perovskite CaTiO3 with 2 Nd for Ca and 1 Ca vacancy in 8 formula units, lowest arrangement found, stress-free, space group Pmm2, pseudocubic axes a ≤ b ≤ c by LDA (remark: not checked against measurements; the perovskite cell's tilts and polarity may come from its cation order; the cell is polar, so this may be a frozen ferroelectric's response; includes local shifts around the defects) -> ionic dipole moment per unit volume from formal charges 25.8 μC/cm2
amorphous In-Ga-Zn oxide (In:Ga:Zn = 1:3:6), In atom (bonded to 5 O; 3.64 Å from the defect) at an O vacancy holding one H (charge +1; as H on metal; the missing O was bonded to 1 Ga and 3 Zn; nearest metals Zn at 1.8 Å, Zn at 1.8 Å, Zn at 2.7 Å, Zn at 2.9 Å and Ga at 2.9 Å) by r2SCAN (remark: not checked against measurements; a learned potential made the glass; includes a lasting rearrangement of the glass; without the cell's charged background, about 0.2 eV higher per unit of positive charge; with the core hole its sign may differ) -> In 1s XPS binding energy shift (initial-state approximation) referenced to the mean of all In sites in the defect-free film 0.24 eV, In 1s binding energy shift in the initial-state approximation, relative to the same atom without the defect -0.14 eV
OH-terminated α-cristobalite SiO$_{2}$(101) bearing 4.9 single Si–OH groups per square nanometer, C atom (in C6H17N3Zr; bonded to 2 H, N and Zr) of the adsorbed product of the step O-Zr(NMe2)3* + O → O-Zr(NMe2)2(NMeCH2)* + OH (earlier: Zr(NMe2)4 binds at O-H and loses NMe2 as HNMe2), adsorbate coverage of 0.61 per nm² by HSE06 ΔSCF on r2SCAN+rVV10 geometries (remark: not checked against measurements; the product may have lower forms; less sure, as electrons probably drifted into a level that the hole pulls down) -> ΔE$_{B}$(C 1s) referenced to the mean of 8 C atoms bonded to 3 H and N in gas-phase TDMAZ -1.09 eV
polar orthorhombic (Pca21) HfO2 with Sc on 6.25% of the cation sites and compensating vacancies on 1.56% of the O sites, clamped to the polar phase's (111) plane at 0% biaxial strain, in its own lowest orientation, one quasi-random Hf30Sc2O63 cell by PBEsol (remark: not checked against measurements) -> relative energy with respect to the ferroelectric Pca2_1 film -0.2 meV per formula unit
β-gallium(III) oxide (C2/m, No. 12), Rh-on-Ga substitution, charge +1, spin 1/2, on the Ga site with 6 O at a mean 2.00 Å, about Cs symmetry, nucleus: Ga with 4 O at 1.82 to 1.88 Å, 3.36 Å from the atom with the most spin, mean of 2 alike by PBEsol on HSE06 geometries (remark: the sign means little, as η is near 1) -> ⁶⁹Ga quadrupole coupling constant 21.3 MHz
the transition state of the gas-phase protolysis TiCpCl3 + N2H4 → Ti(NH2NH)Cl3 + CpH, singlet path by ωB97X-D3(BJ) -> forming H–C bond length 1.35 angstrom, forming-bond H-C Mayer BO 0.53
Si(100)-(2×1):H with one H per dimer atom, etch step (*Si)2(*SiH)SiH → the surface without it + SiH2(g) (SiH2 leaving, with its neighbour's H), simulation cell of 1.18 nm² by r2SCAN+rVV10 (remark: for the first to leave a perfect terrace) -> change in outward dipole moment per cell after the reaction step and removal of any gaseous product, relative to the surface before the step -0.07 e Å
diamond-cubic germanium (Fd$\bar{3}$m, No. 227), N-N pair (N$_{\mathrm{Ge}}$–N$_{\mathrm{Ge}}$), at the measured lattice, charge 0, D3d symmetry, local vibrational mode: the 3rd highest of 3 by r2SCAN (remark: the cell may be too small) -> fraction of the mode's kinetic energy on one of the two N atoms of the defect 0.24, fraction of the mode's kinetic energy on the other of the two defect N atoms 0.23, kinetic energy fraction of the mode localised on the largest contributor of the 6 Ge neighbours at 1.95 Å from the defect N 0.06, fraction of the mode's kinetic energy on a Ge atom 1.95 Å from the defect's N atom (2nd largest fraction among 6 such atoms) 0.06, kinetic energy fraction of the mode localised on the 3rd largest contributor of the 6 Ge neighbours at 1.95 Å from the defect N 0.06, fraction of the mode's kinetic energy on a Ge atom 1.95 Å from the defect's N atom (4th largest fraction among 6 such atoms) 0.06